Computed values

Calculations on an isolated neutral Ag–In atom pair (lowest-energy electronic state found) with scalar-relativistic r2SCAN yield an energy of the next electron configuration found above the lowest at 1.3 Å separation of 0.14 eV, an energy of the next electron configuration found above the lowest at 1.4 Å separation of 0.43 eV, an energy of the next electron configuration found above the lowest at 1.5 Å separation of 0.25 eV, an energy of the next electron configuration found above the lowest at 1.6 Å separation of 0.08 eV, an energy of the next electron configuration found above the lowest at 1.8 Å separation of 0.51 eV and an energy of the next electron configuration found above the lowest at 2 Å separation of 0.79 eV.

With HSE06 ΔSCF on r2SCAN+rVV10 geometries, we obtain for an O atom (in H2O, which has no bond to the surface; bonded to 2 H; donating an H bond to O) of reacted H2O2 (split into O (on Si) and H2O (with no bond to the surface)) on Si(100)-(2×1), with one H on each dimer atom (coverage 0.85 per nm²) (remark: other products may be lower) an O 1s core-electron binding energy (CEBE) from the adsorbate-free substrate's vacuum level on a scale anchored to one measured line of 537.67 eV.

With RPBE//rev-vdW-DF2, we obtain for the reaction RhF6(g) + 3/4 Si2H6(g) → Rh(s) + 3/2 SiF4(g) + 9/4 H2(g) (remark: this method missed its lab check, putting depositions too far uphill) a ΔE_elec of reaction of -14.39 eV, a ΔG at 200 °C with each gas at 1 bar of -15.42 eV, a ΔG at 300 °C with each gas at 1 bar of -15.63 eV and a ΔG at 400 °C with each gas at 1 bar of -15.83 eV.

Calculations on the aqueous cleavage of the Si-Si bond of SiH-Si across the dimer of a nine-atom cage cut from Si(100) and capped with H (a cluster model of silicon) by water (pure water, 3 explicit water molecules added, direct reaction, no adduct formed) with ωB97M-V/C-PCM//B3LYP-D4 (remark: this method missed its lab check; the change with temperature is unreliable) yield a base-10 logarithm of the per-bond Eyring rate (s⁻¹) in neat water at 80 °C of -4.1 and a base-10 logarithm of the per-bond Eyring rate (s⁻¹) in neat water at 160 °C of -2.4.

Calculations on CH3C(CH3)O(ads) → CH3CCH3(ads) + O(ads) on Si-terminated C54-phase TiSi2(111) with optB88-vdW//rev-vdW-DF2 (remark: not checked against measurements) yield a reaction energy E_rxn, non-interacting separate adsorbates of -0.54 eV.

With ωB97X-D3(BJ), we obtain for an intermediate in the gas-phase ligand-exchange reaction Nb(CH3O)5 + BH3 → NbH(CH3O)4 + BH2OCH3 (singlet, both breaking and forming bonds present) a scissile Nb–O bond distance of 2.12 Å, a MBO of the Nb–O bond that breaks in the reaction of 0.41, a scissile B–H bond distance of 1.28 Å, a MBO of the B–H bond that breaks in the reaction of 0.65, a Nb–H separation for the bond created by the reaction of 2.05 Å and a Nb-H Mayer bond order (bond formed by the reaction) of 0.33.

With PBEsol ΔSCF on r2SCAN+rVV10 geometries, we obtain for a Si atom (in C2H6ClSi; bonded to 2 C and Cl, and to O of the surface) of the adsorbed product of the step O-H* + SiMe3Cl → O-SiMe2Cl* + CH4 on α-cristobalite SiO2(101) with 4.9 single silanols per nm² (coverage 0.61 per nm²) (remark: its lab check passed, but had no case like this; the product may have lower forms) a Si 2p3/2 core-electron binding energy (CEBE) from the adsorbate-free substrate's vacuum level on a scale anchored to one measured line of 107.71 eV and a Si 2p3/2 chemical shift referenced to the substrate's own Si 2p3/2 line of -0.69 eV.

Calculations on gaseous SnCl2I⁻ (singlet, anion of: dichloroiodotin) with ωB97X-D3(BJ) yield a zero-point vibrational energy (ZPVE) of 0.064 eV.

Calculations on dissociative attachment of a free electron to an isolated CaO molecule producing Ca and O⁻ with ωB97M-V//ωB97X-D3(BJ) (remark: not checked against measurements) yield a thermochemical reaction threshold ΔE(0 K) of 2.40 eV.

With RPBE//rev-vdW-DF2, we obtain for the reaction Co(Me-amd)* → Co* + Me-amd* on Co/Si-terminated CoSi(100) (Me-amd: N,N'-dimethylacetamidinate) an activation barrier relative to the adsorbed reactant of 0.56 eV.

With r²SCAN, we obtain for the V_O–V_O complex in wurtzite beryllium monoxide (most stable geometry for each charge state) (remark: not checked against measurements) a lowest eigenvalue of the elastic dipole tensor in charge state 0 (positive for lattice expansion) of -5.6 eV, an intermediate principal elastic dipole component, charge 0 (sign convention: positive = expansive) of -4.8 eV and a highest principal component of the elastic dipole tensor, P_max (charge state 0, positive for expansion of the host) of -4.8 eV.

Calculations on S at the Σ7 (111) twist grain boundary in fcc Cu (dopant on Cu site, 2.58 dopant atoms/nm²) with LAK + Landauer transport (remark: the same calculation in r2SCAN missed its lab check on pure metals' clean boundaries; the solute changed the boundary's structure; may not be converged) yield an additional specific resistance due to the solute of 0.281 fΩ m², a RA of 0.386 fΩ m², a mean probability of electron backscattering at the interface of 30.1 % and a Landauer conductance per unit cross-sectional area of 0.7795 ×10¹⁵ S/m².